DFT results

Compound; Space group; Case; Functional; Remark; Theoretical smallest direct gap [eV]; observed
GeSi2O6; C222; (100) plane strained biaxially by +2%; HSE06@PBE; -; 6.166; -
HfGeSi4O12; C2; at 9 GPa; HSE; -; 6.377; -
β-SnS; -; under uniaxial strain of +1.6% in the [001] direction, other dimensions fixed; PBE0@PBE; doubtful; 2.003; unstrained SnS (α, orthorhombic): smallest direct gap = 1.3 eV
BaSrOTe; P4/mmm; -; GW (G0W0 from PBE); -; 2.053; -
PbTiO3; R3m; keeping the BaTiO3 lattice; GW (G0W0 from PBE); -; 4.139; -
BaPbSn2O6; Amm2; (001) plane strained biaxially by +1%; r²SCAN; -; 2.295; -
Cd2SeTe; P3m1; at 8 GPa; HSE06@PBE; -; 1.171; -
Tl3AsSe3; R3m; under +1.5% shear between [1-100] and [11-20]; PBE0@PBE; -; 1.595; unstrained Tl3AsSe3 (R3m): band gap = 1.3 eV